ZnBeF4 (I-4) was studied in DFT-r2SCAN, where its m_e* equals 0.73 m_0.

Li4HP5O15 (P-1) was studied in DFT-r2SCAN, where its m_e* equals 0.58 m_0.

orthorhombic Sb2Se3 (Pnma) was studied in r²SCAN+rVV10, where its m_e* equals 0.19 m_0. When it is measured, the electron mass is 2.2 m_e.

Within r²SCAN+U, Fe3(BO3)F3 (P6_3/m) is found to have a m_e* of 0.53 m_0.

Na4EuGe2S6 (C2) was studied in DFT-r2SCAN, where its m_e* equals 0.86 m_0.

Within r²SCAN+rVV10, C18H24F12N8NiP2 (P-1) is found to have a m_e* of 3.40 m_0.

HoTe2O5Cl (P-1) was studied in r²SCAN+rVV10, where its m_e* equals 0.89 m_0.

Cs3LaAc2O6 (C2/m) was studied in DFT-r2SCAN, where its m_e* equals 0.56 m_0.

NaFeUN3 (P2_1/m) was studied in DFT-r2SCAN, where its m_e* equals 4.70 m_0.

Rb2Sr2IrO6 (C2/m) was studied in DFT-r2SCAN, where its m_e* equals 6.50 m_0.

InMoO4 (P-3m1) was studied in r²SCAN+U, where its m_e* equals 4.00 m_0.

Within DFT-r2SCAN, TmScO2Se (P21/m) is found to have a m_e* of 0.85 m_0.

Within r²SCAN+U, Ruddlesden–Popper SrTb2Fe2O7 is found to have a m_e* of 14.00 m_0.

Within DFT-r2SCAN, KLa5V2O13 (C2/m) is found to have a m_e* of 8.30 m_0.

Ag2GaAlO4 (P-3m1) was studied in DFT-r2SCAN, where its m_e* equals 0.43 m_0.

Cs2AgPdCl5 (P4/mmm) was studied in r²SCAN+rVV10, where its m_e* equals 0.51 m_0.

Within DFT-r2SCAN, AgZn(SO4)2 (C2/m) is found to have a m_e* of 3.80 m_0.

Sr2SeCl2 (R-3m) was studied in r²SCAN+rVV10, where its m_e* equals 0.66 m_0.

Cs2Cu3PdF12 (R-3m) was studied in DFT-r2SCAN, where its m_e* equals 3.30 m_0.

Within r²SCAN+rVV10, C2H10GaN (C2/c) is found to have a m_e* of 1.00 m_0.

CuGeO3 (R-3) was studied in DFT-r2SCAN, where its m_e* equals 8.20 m_0.

Rb2LiRuCl6 (P-3m1) was studied in r²SCAN+rVV10, where its m_e* equals 8.00 m_0.

Within r²SCAN+U, KNi2O4 (P-1) is found to have a m_e* of 1.80 m_0.

Hf3O3N2 (Cm) was studied in DFT-r2SCAN, where its m_e* equals 1.10 m_0.